DFT results

When O in an interstitial position in diamond cubic Si (charge 0, C2 symmetry, local vibrational mode: the 2nd highest of 2, mostly of atoms other than the defect's O) is calculated with PBEsol at r²SCAN's lattice, the vibrational wavenumber in the harmonic approximation using a cell with 64 sites and a single k point is 606 cm^-1.

When the band of the Si-O stretch of OH bonded to Si (mixed with the motion of the slab's own bonds; the lower in wavenumber of 2 such; one mode per cell) at the reacting site after the step O-H* + SiMe2(NMe2)2 → O-SiMe2(NMe2)* + HNMe2 on α-cristobalite SiO2(101) with 4.9 single silanols per nm² (1.6 nm² cell) is calculated with r²SCAN+rVV10 (remark: such values missed their lab check in r2SCAN+rVV10; the product may have lower forms), the harmonic frequency is 911 cm^-1 and the vibrational wavenumber in the harmonic approximation with hydrogen exchanged for deuterium is 911 cm^-1.